compound & space group & case & theory & remark & surface energy [J/m²] \\
\hline
SnIn$_2$ZnP$_4$ & I$\bar{4}$2m & (102) surface & r2SCAN & - & 0.78 \\
TaVNi & Amm2 & (011) surface, no spin & r2SCAN & - & 2.93 \\
Rb$_2$TeS$_4$ & C2/m & (310) surface & r²SCAN+rVV10 & - & 0.35 \\
t-triiron boride & I$\bar{4}$ & (112) surface & r2SCAN & - & 2.57 \\
C15 ZrMo2 & Fd-3m & (311) surface & r2SCAN & - & 2.73 \\
Zn$_2$Ni$_3$Ca & P6/mmm & (20$\bar{2}$1) surface, no spin & r2SCAN & - & 1.48 \\
Ga$_2$SiTe & I$\bar{4}$2d & (102) surface & r²SCAN+rVV10 & - & 0.85 \\
CsBa2Cr2F11 & I4/mmm & (103) surface & r²SCAN+U & - & 0.42 \\
NiLaLi & Pnma & (103) surface, no spin & r2SCAN & - & 0.79 \\
yttrium pentaphosphide (YP$_5$) & P2$_1$/m & (100) surface & r2SCAN & - & 0.73 \\
MgLi$_2$H$_4$ & Cmmm & (110) surface & r2SCAN & - & 0.23 \\
CsCrF4 & P-62m & (10-10) surface & r²SCAN+U & - & 0.33 \\
SnIn$_2$Te & I$\bar{4}$2d & (102) surface & r²SCAN+rVV10 & - & 0.52 \\
CrSr$_2$SbO$_6$ & C2/m & (11$\bar{2}$) surface & r²SCAN+U & - & 1.34 \\
BeZnGe$_2$N$_4$ & I$\bar{4}$2m & (103) surface & r2SCAN & - & 2.28 \\
cesium magnesium iodide (CsMgI$_3$) & P6$_3$/mmc & (21$\bar{3}$0) surface & r2SCAN & perhaps lowered by a distortion & 0.11 \\
Ce3OsSi & Fmmm & (102) surface & r2SCAN & - & 1.02 \\
BaLi$_2$Te$_2$ & I4/mmm & (103) surface & r2SCAN & - & 0.31 \\
Ga$_3$Co$_4$Ge & Im$\bar{3}$m & (211) surface & r2SCAN & - & 1.59 \\
Bi$_2$AgAc & P4/nmm & (102) surface & r²SCAN+rVV10 & - & 0.83 \\
Ni$_2$Ta$_4$C & Fd$\bar{3}$m & (331) surface, no spin & r2SCAN & - & 3.17 \\
V2Cu3Sb4 & P63/mmc & (21-30) surface & r2SCAN & - & 0.90 \\
tetragonal tungsten bronze Ta$_5$Ba$_3$O$_{15}$ & - & (101) surface & r2SCAN & - & 1.05 \\
GaNi$_2$ & P6$_3$/mmc & (10$\bar{1}$2) surface, no spin & r2SCAN & - & 1.80 \\